Calculated properties

Calculations on PtSi (P63/mmc) with PBEsol (remark: doubtful: it includes the strain energy of another functional's geometry) yield a ΔE relative to Pnma of 121.8 meV/atom.